Computed values

Q: What does r2SCAN+U give for Na₂CeScCl₈ in P2/m, no. 10?
A: The b-axis electron effective mass is 2.9 m0.